First-principles data

r2SCAN+rVV10 run on Hf3Ir5B2 in P4/mbm finished: equilibrium crystal shape (ECS) elongation = 1, equilibrium morphology flatness = 1.1, relative area of the most exposed facet family in the Wulff construction = 51 %, surface energy weighted by Wulff facet area fractions = 2.564 J/m², ΔEf (5 nm particle) = -0.601 eV atom⁻¹, degree of sphericity of the equilibrium crystal habit = 0.95
r2SCAN+rVV10 run on monoclinic YCu2ScTe4 in P2/m, monoclinic finished: equilibrium crystal shape (ECS) elongation = 1.06, equilibrium morphology flatness = 1.99, relative area of the most exposed facet family in the Wulff construction = 44 %, surface energy weighted by Wulff facet area fractions = 0.349 J/m², ΔEf (5 nm particle) = -0.882 eV atom⁻¹, degree of sphericity of the equilibrium crystal habit = 0.78